When Sc on Si's site in 3C-SiC in F-43m (3C polytype, charge 0, spin 1/2, about C3v symmetry, nucleus: Si with 4 C at 1.88 to 1.89 Å, 3.57 Å from the atom with the most spin, mean of 3 alike) is calculated with r2SCAN on HSE06 geometries (remark: the isotropic part lacks core polarization), the ²⁹Si a_iso is 1.11 MHz and the anisotropic part b of the silicon-29 hyperfine interaction (where A∥ = a + 2b) is -0.20 MHz.
When Pt on Si's site next to interstitial Li in diamond cubic Si in Fd-3m (charge 0, spin 1/2, about C1 symmetry, nucleus: Si with 4 Si at 2.35 to 2.36 Å, 5.96 Å from the atom with the most spin, mean of 2 alike) is calculated with r2SCAN on HSE06 geometries (remark: the ground state is unsure; the isotropic part lacks core polarization), the ²⁹Si a_iso is -29.6 MHz and the anisotropic part b of the silicon-29 hyperfine interaction (where A∥ = a + 2b) is -4.11 MHz.